Q: What does transition-state theory on r²SCAN+rVV10 give for the reaction O-H* + MoO2Cl2 → O-MoO2Cl* + HCl at a full inhibitor layer of 2,2,6,6-tetramethyl-3,5-heptanedione (enol) (bound by Hthd + OH* → C11H19O2* + H2O; 1.4 per nm²), less one molecule per cell, on amorphous SiO<sub>2</sub> surface with an OH density of 4.1 nm⁻² (1.45 nm² cell, gas at 10 Pa) (remark: not checked against measurements; one patch of a glass that a learned potential made; the slab has a lower form; with estimated vibrations)?
A: The common logarithm of the net per-site reaction rate in s⁻¹ at 250 °C, competition from other reactions ignored is 3.4, the common logarithm of the net per-site reaction rate in s⁻¹ at 400 °C, competition from other reactions ignored is 2.5 and the common logarithm of the net per-site reaction rate in s⁻¹ at 550 °C, competition from other reactions ignored is 1.9.

Q: What does transition-state theory on rev-vdW-DF2//r²SCAN+rVV10 give for the reaction N-H* + Ru(EtCp)2 → N-Ru(EtCp)* + EtCpH (Ru(EtCp)2 = bis(ethylcyclopentadienyl)ruthenium) at a full inhibitor layer of HCOOH (bound by HCOOH + NH2* → CHO2* + NH3; 4.3 per nm²) on a-Si<sub>3</sub>N<sub>4</sub> with 4.3 NH<sub>2</sub>/nm² and 4.3 NH/nm² (1.16 nm² cell, gas at 10 Pa) (remark: not checked against measurements; its edge-sharing tetrahedra may be unusually reactive; one patch of a glass that a learned potential made; the slab has a lower form; with estimated vibrations)?
A: The common logarithm of the net per-site reaction rate in s⁻¹ at 150 °C, competition from other reactions ignored is -22.7, the common logarithm of the net per-site reaction rate in s⁻¹ at 250 °C, competition from other reactions ignored is -18.7 and the common logarithm of the net per-site reaction rate in s⁻¹ at 350 °C, competition from other reactions ignored is -15.9.